Computed values

r2SCAN+rVV10 run on K3Pr2ErTe6 (space group #12) finished: average Bader charge of K = 0.79 e, average Bader charge of Pr = 1.79 e, average Bader charge of Er = 1.82 e, average Bader charge of Te = -1.30 e
r2SCAN+rVV10 run on Sc3HfSb4 (space group #65), recoil-free γ-ray resonance absorption by antimony-121 finished: average Mössbauer isomer shift (IS) referenced to InSb = 1.51 mm/s
r2SCAN+rVV10 run on PuHCl3 (space group #2) finished: H–H nearest-neighbor distance = 0.75 Å, minimum plutonium–hydrogen bond distance d_min = 2.59 Å, minimum hydrogen–chlorine bond distance d_min = 2.60 Å, minimum plutonium–chlorine bond distance d_min = 2.72 Å
r2SCAN run on Cr4Mn (space group #12) finished: g(EF) = 0.76 per eV per atom
r2SCAN run on Ta3Cr8Ga (space group #156) finished: interband ε2 averaged over 800–2500 nm = 54
r2SCAN+rVV10 run on cobalt thiocyanate (space group #12) finished: average atomic basin volume of cobalt from Bader analysis = 10.2 Å3, average atomic basin volume of carbon from Bader analysis = 9.6 Å3, average atomic basin volume of nitrogen from Bader analysis = 17.4 Å3, average atomic basin volume of sulfur from Bader analysis = 24.2 Å3
r2SCAN run on BaInSn (space group #156) finished: g(EF) = 0.42 per eV per atom
r2SCAN+rVV10 run on Ti2VS6 (space group #2) finished: magnetic moment at the V site = 0.97 μ_B